α-cristobalite SiO2 (101) with silanol number αOH = 4.9 nm⁻² (single silanols), O atom (in C4H15HfN2O3Si; bonded to Si and Hf; accepting an H bond from O) of the adsorbed product of the step Hf-O-H* + SiH(NMe2)3 → Hf-O-SiH(NMe2)2* + HNMe2 (earlier: HfCl4 binds at O-H and loses Cl as HCl, then H2O replaces the grafted group's Cl with OH, releasing HCl (three times)), coverage 0.61 per nm² by HSE06 ΔSCF on r2SCAN+rVV10 geometries (remark: its lab check passed, but had no case like this; the product may have lower forms) -> O 1s binding energy (referenced to the vacuum level of the adsorbate-free surface, calibrated to one measured line) 536.74 eV, O 1s BE shift from the substrate signal -1.21 eV